Calculated properties

SevenNet-0 (machine-learned potential) gives MgHfIrGa (No. 216) a volume of 17.5 Å³ per atom. GGA-PBEsol predicts that K<sub>3</sub>Br<sub>2</sub>ClF<sub>6</sub> (No. 12) has a theoretical density of 2.501 g/cc, a nearest-neighbor distance averaged over all atoms of 2.123 Å, a unit-cell parameter a of 7.464 Å, a cell parameter along the b axis of 12.91 Å, a c-axis lattice parameter of 6.353 Å and a β (conventional cell) of 112.3 °. HSE predicts that Lu<sub>2</sub>PtPd (No. 225) has an average DOS within approximately ±0.2 eV of the Fermi level of 0.416 states/eV per atom. WC predicts that KLi<sub>2</sub>VSe<sub>4</sub> (No. 121) has a volume of 25.0 Å³ per atom. PET-MAD-S 1.6 (machine-learned potential) gives Sr<sub>2</sub>CN<sub>2</sub>F<sub>2</sub> (No. 164) a volume of 16.9 Å³ per atom. GGA-PBEsol predicts that Cu<sub>3</sub>AuZn<sub>4</sub> (No. 123) has an average DOS within approximately ±0.2 eV of the Fermi level of 0.252 states/eV per atom. SevenNet-0 (machine-learned potential) gives PdCu<sub>4</sub>In (No. 216) a wavenumber of the lowest-lying optical phonon at the Brillouin zone centre (negative if imaginary) of 43.38 cm⁻¹. GGA-PBEsol predicts that Hg<sub>7</sub>S<sub>5</sub>Se<sub>2</sub> (No. 160) has a volume of 26.3 Å³ per atom.